Computed values

When Ag2CuSbSe4 [I-4] is calculated with the study of doping limits (r²SCAN+rVV10, against HSE06's band edges), the EC − EF at the n-type doping limit is -0.08 eV and the Fermi-level limit for hole doping, measured upward from the top of the valence band is -0.45 eV.